crystal	symmetry	functional	result	observed
Y$_2$ReRu$_3$	P6$_3$/mmc, #194	r2SCAN	ρ 10.35 g/cm3; energy relative to the most stable decomposition products 7 meV per atom; E$_{coh}$ per atom 6.08 eV/atom; electronic DOS g(E$_F$) 0.77 per eV per atom	-
Lu$_2$OsAu	Fm$\bar{3}$m, #225	r2SCAN	bulk resistivity at room temperature 7.7 μΩ cm	-
2H epsilon-gallium monoselenide	-	r2SCAN+rVV10	electron band mass 0.27 m_e	GaSe (phase not stated): electron mass 0.17 m_e (in the basal plane, direct-gap conduction band minimum)
2H-molybdenum(IV) selenide	-	HSE06	computed E$_g$ (direct) 1.72 eV	smallest direct gap 1.6 eV (2H)
Nb$_3$GeC	Cmcm, #63	PBEsol	computed band-gap energy 0.00 eV	-
Na$_3$HO	Pm$\bar{3}$m, #221	r2SCAN	magnetic moment per atom 0.00 Bohr magnetons per atom	-
HgUO$_4$	R$\bar{3}$m, #166	r2SCAN+D4	magnetic moment per atom 0.00 Bohr magnetons per atom	-
orthorhombic PdS2	Pbca	optB86b-vdW	ρ 4.94 g/cm3; energy relative to the most stable decomposition products -26 meV per atom; electronic DOS g(E$_F$) 0.07 per eV per atom	density 4.75 g/cm³
Mg$_6$RhAl$_2$	P$\bar{6}$2m, #189	r2SCAN	volume per atom 19.1 Å^3/atom	-
CuHgSCl	P2/m, #10	r2SCAN+D4	computed E$_g$ (direct) 1.00 eV	-
AgPt2S3	P63mc	r2SCAN+rVV10	volume per atom 18.5 Å^3/atom	-
CaZrB2O6	C2/m	HSE06	computed band-gap energy 5.72 eV	-
ScHfC2	R-3m	r2SCAN	r2SCAN electron-phonon resistivity at 300 K in the lowest-resistivity direction 8.93 μΩ cm; resistivity anisotropy ρ$_{max}$/ρ$_{min}$ (r2SCAN) 1.06; Ziman resistivity ρ$_e$-ph at T = 77 K (r²SCAN) 0.39 μΩ cm; temperature coefficient of the phonon-limited resistivity at 300 K in r2SCAN 0.51 % per K; Drude relaxation time at 300 K (r2SCAN) 13.9 fs; plasma energy ħω_p (r2SCAN) 6.21 eV	-
BC$_2$N	Pmm2, #25	LDA	attenuation length at a wavelength of 30.4 nm from time-dependent DFT 23.7 nm; attenuation length at a wavelength of 58.4 nm from time-dependent DFT 4.5 nm; reflectivity at 30.4 nm (TDDFT) 3.83 %; reflectivity at 58.4 nm (TDDFT) 36.0 %	-
sodium trichlorostannate	R$\bar{3}$, #148	r2SCAN	computed band-gap energy 3.80 eV	-
YGaI	P-3m1	linear response in PBEsol	electron-phonon coupling strength 0.19	-